At the r2SCAN + SOC level, Bi2MgTe4 [R-3m] (remark: The undoped crystal's own electrons and holes change the coefficient by 10 μV/K or more up to 10¹⁹ per cm³ at 600 K and up to 10²⁰ at 900 K, and the second set's often at heavier doping and lower temperature too. Those values, of which some even have their sign reversed, hang on the gap, and on giving electrons and holes the same relaxation time. r2SCAN usually makes a gap too narrow. HSE06 gives these bands a gap of 0.32 eV) shows a undoped Seebeck coefficient (a, 300 K) of -236 μV/K, a undoped Seebeck coefficient (a, 600 K) of -119 μV/K, a undoped Seebeck coefficient (a, 900 K) of -77 μV/K, a undoped Seebeck coefficient (c, 300 K) of 296 μV/K, a undoped Seebeck coefficient (c, 600 K) of 257 μV/K and a undoped Seebeck coefficient (c, 900 K) of 255 μV/K.
According to HSE06 + SOC, Si2BAs [I-42d] has a undoped Seebeck coefficient (300 K) of -153 μV/K, a undoped Seebeck coefficient (600 K) of -69 μV/K and a undoped Seebeck coefficient (900 K) of -27 μV/K.
According to r2SCAN + SOC, CdGa4P4S [R3m] has a undoped Seebeck coefficient (900 K) of -474 μV/K.
At the HSE06 + SOC level, Ag2TeS [Cmc21] shows a undoped Seebeck coefficient (300 K) of -30 μV/K, a undoped Seebeck coefficient (600 K) of -47 μV/K and a undoped Seebeck coefficient (900 K) of -54 μV/K.